S2 Se1 Tl2 (space group Imm2) by r2SCAN => electronic permittivity 8.43, lowest optical vibration at Γ -50 cm⁻¹, highest vibration at Γ, with the longitudinal shift 359 cm⁻¹
NaGaO2 (space group I-42d) by HSE06 => calculated band gap 4.53 eV
Li2BaAg2Bi2 (space group R-3m) by r²SCAN+rVV10 => formation energy -0.57 eV per atom
Au2 Ba4 Li1 (space group P3m1) by r2SCAN => volume 44.5 Å³ per atom